MACE-MPA-0 (machine-learned potential) gives orthorhombic Al₅N₃O₃ (Pmm2) a volume per atom of 11.6 Å3/atom. r2SCAN+SOC gives trigonal LuAl₂Si₂ (P-3m1) ((0001)-plane biaxial strain: -1.6%) a volume per atom of 18.8 Å3/atom.